Simulation summary

At the optB88-vdW level, tetragonal SrCuO2 shows a DOS within ~0.4 eV of EF of 0.205 states/eV per atom.